Simulation summary

rev-vdW-DF2 gives Al(CH3)3 adsorbed on Rh(111) precovered with 2.5 Me-amd per nm² (1.57 nm² cell, Me-amd: N,N'-dimethylacetamidinate) (remark: this method missed its lab check on clean surfaces; an adsorbed state may be short-lived; the clean surface's cell may differ in width) a change in adsorption energy from the clean surface (positive if weaker) of 0.68 eV.